Computed values

W(110) [Im3̄m]/YAlO₃(001) [Pnma] interface, fit 3 by r2SCAN+rVV10 (remark: this method failed a lab check: work of separation) -> work of separation 1.92 J/m²
η-Hf₃N₂ by r2SCAN+rVV10 -> density 13.60 g/cm³, energy above competing phases -28 meV/atom, cohesive energy 7.61 eV/atom, states at Fermi level 0.25 per eV per atom
Fm-3m Pt(111) on P63/mmc Ti2AlC(0001), fit 2 by r2SCAN+rVV10 -> work of separation 6.36 J/m², shortest distance across 2.44 Å, contact potential 1.06 eV
CdSe(110) [F4̄3m] on top of ZnGa₂O₄(110) [Fd3̄m] by r2SCAN+rVV10 with HSE06 band edges -> valence offset (film less substrate) 2.22 eV, conduction offset (film less substrate) -0.814 eV